DFT results

At the LAK on r2SCAN geometries level, a Zn atom (bonded to 4 O at 1.91 to 2.01 Å) in amorphous mixed oxide of indium, gallium and zinc in the atomic proportions 2:1:1 (defect-free, quenched sample 1) (remark: such values missed their lab check; a learned potential made the glass; the sign means little, as η is near 1) shows a QCC C_Q for Zn-67 of -8.5 MHz.
At the PBE0-D3(BJ)//ωB97X-D3(BJ) level, the gas-phase dissociative ionization e⁻ + SiHF2Br → SiHF2 + Br⁺ + 2 e⁻ (remark: not checked against measurements) shows a 0 K thermochemical threshold energy of 15.89 eV.
At the r2SCAN + a Boltzmann size-effect model level, RhTe (space group #194) ((0001) top surface, current along [11-20], single crystal with fully diffuse surfaces) (remark: not checked against measurements; its bulk resistivity comes from a calculation that missed its lab check) shows a thin-film resistivity at 295 K and 5 nm thickness of 47.4 micro-ohm cm, a thin-film resistivity at 295 K and 10 nm thickness of 37.0 micro-ohm cm and a thin-film resistivity at 295 K and 20 nm thickness of 32.1 micro-ohm cm.
At the DD-r2SCAN level, interstitial iridium in zincblende GaAs (space group #216) (net spin 2 μB at charge +1 and 1 μB at charge 0, in a metastable form at charge +1) (remark: the spin is unsure) shows a (0/1+) thermodynamic transition level above the valence band edge of 0.37 eV and a (0/1+) thermodynamic transition level below the conduction band edge of 0.98 eV.
According to HISS, an O vacancy near the interface of Si4O5N2 on Si(001) (1.9 Å into the amorphous Si4O5N2 from interface 1, total charge 0, reaction: among the atoms of Si-Si + H2O, a step that breaks Si-Si and O-H and forms Si-H and Si-H) (remark: one path at one site in one model; a more direct path may be much lower; not checked against measurements) has an energy of the transition state with respect to the neutral site plus free H$_{2}$O of 1.84 eV.
According to r2SCAN-D4//ωB97X-D3(BJ), an intermediate in the gas-phase ligand-exchange reaction NbBr$_{5}$ + Al(C$_{2}$H$_{5}$)$_{3}$ → Nb(C$_{2}$H$_{5}$)Br$_{4}$ + Al(C$_{2}$H$_{5}$)$_{2}$Br (singlet, with both the old and the new bonds) (remark: not checked against measurements) has a ΔH_298 with respect to the isolated reactants of -65.4 kJ mol⁻¹.
According to DFT-HSE06, interstitial arsenic in diamond cubic Si (space group #227) (charge 0, spin 1/2, about Cs symmetry, nucleus: Si with 1 As at 2.27 Å and 3 Si at 2.28 to 2.37 Å, 2.27 Å from the atom with the most spin) (remark: the isotropic part lacks core polarization) has a weakest principal silicon-29 hyperfine coupling of 12.6 MHz, a median-magnitude eigenvalue of A(²⁹Si) of 16.1 MHz and a silicon-29 hyperfine interaction along the principal axis of strongest coupling of -17.1 MHz.
At the DFT-r2SCAN level, the P21/c monoclinic phase of Hf$_{0.5}$Zr$_{0.5}$O$_{2}$ with Y dopants at 12.5% of cation sites and charge-neutralizing O vacancies at 3.12% of sites (clamped to the polar phase's (001) plane at 0% biaxial strain, in its own lowest orientation, one quasi-random Hf14Zr14Y4O62 cell) (remark: not checked against measurements) shows an orientationally averaged static dielectric constant, clamped cell of 18.5, an out-of-plane static permittivity at fixed strain, long axis along the film normal and twofold axis in plane of 16.2, an average high-frequency dielectric constant ε$_{∞}$ of 4.57, a lowest principal static dielectric constant at constant strain of 15.9, an intermediate principal value of the clamped static dielectric tensor of 19.4 and a highest principal static relative permittivity at constant strain of 20.0.